Computed values

crystal, space group, system, method, remark, result
Ba2Pt4CuSb3, No. 115, -, r²SCAN, -, formation energy -0.8 eV/atom
Rb2CrO4, No. 62, -, r2SCAN+U, -, bulk modulus 28 GPa
Bi14WO24, No. 1, -, r²SCAN, -, volume 17 Å³/atom
Sc13Ge16, No. 63, -, r²SCAN, -, density 5.30 g/cm³; energy above competing phases 14 meV/atom; cohesive energy 4.73 eV/atom; states at Fermi level 0.46 per eV per atom
PdHf8Ge4Te8(0001) surface, No. 166, slab: large, r²SCAN, -, adsorption energy of F by r2SCAN 0.79 eV
NiCuZnAl(110) surface, No. 216, -, r²SCAN, "on (110), nearest to Ni", barrier to splitting gaseous H2 in r2SCAN 0.15 eV
LiPrSiO4, I-4, (001) surface, r²SCAN, -, surface energy 1.0 J/m2
cubic BaF2, No. 225, -, "G₀W₀@r2SCAN, before the exciton", -, "theoretical band gap by G0W0, before the exciton 10.45 eV"
LiIrSi2O6(100) surface, No. 15, -, r²SCAN, may be polar, surface energy 1.3 J/m2
Nb9O, No. 229, -, r²SCAN, -, density 8.36 g/cm³; energy above competing phases 37 meV/atom; cohesive energy 6.48 eV/atom; states at Fermi level 1.12 per eV per atom
Zn3(AsO4)2, No. 14, "neutral vacant O site, O-rich growth conditions", r²SCAN, -, formation energy 2.5 eV
Mn4GeSi, No. 10, -, r²SCAN, -, density 6.54 g/cm³; energy above competing phases 103 meV/atom; cohesive energy 3.74 eV/atom; states at Fermi level 0.45 per eV per atom